DFT results

a single F atom inserted into amorphous Ta4N (one supercell, highest-energy transition state of the easiest percolating path, with Ta atoms at 1.99, 2.02 and 2.07 Å) was studied in DFT (r2SCAN) (remark: a learned potential made the glass), where its imaginary vibrational frequency of F in the fixed host (lowest of three modes) equals 160 cm⁻¹, its vibrational frequency of F in the fixed host (middle of three modes) equals 445 cm⁻¹ and its vibrational frequency of F in the fixed host (highest of three modes) equals 647 cm⁻¹.